- Na2SiP2 (space group Ibam, No. 72): r2SCAN+rVV10 shear elastic modulus 15 GPa, Young modulus 40 GPa